Computed values

Crystal  Space group  Case  Theory  Remark  Result
amorphous InGaZnO4 (cooled at 270 K/ps)  -  In atom (bonded to 6 O at 2.07 to 2.32 Å), defect-free, quenched sample 2  r2SCAN  such values missed their lab check, which had only other elements; a learned potential made the glass; the sign means little, as η is near 1  quadrupole coupling C_Q of ¹¹⁵In 276 MHz; field-gradient asymmetry η 0.95
(101)-oriented alpha-cristobalite SiO₂ with 4.9 Q3 Si-OH surface sites per nm²  -  band of the C-C stretch of CH3 bonded to C (mixed with the wag of CH2 bonded to C and Si; one mode per cell) at the reacting site after the step O-H* + Si(nPr)Cl3 → O-Si(nPr)Cl2* + HCl, simulation cell of 1.6 nm²  PBEsol  such values missed their lab check in r2SCAN+rVV10; the product may have lower forms  harmonic wavenumber 1033 cm-1
monoclinic HfO2  P21/c  Si on Hf's site next to interstitial Cu, in its lowest form at each charge  r2SCAN  not checked against measurements  relaxation volume (charge +1, Fermi level at the valence band top) -1.0 Å³; relaxation volume (charge +1, Fermi level at the conduction band bottom) -0.1 Å³; slope of the formation energy with tensile biaxial strain in the (001) plane (charge +1, Fermi level at the valence band top) 165 meV/%; slope of the formation energy with tensile strain under uniaxial stress along [100] (charge +1, Fermi level at the valence band top) 78 meV/%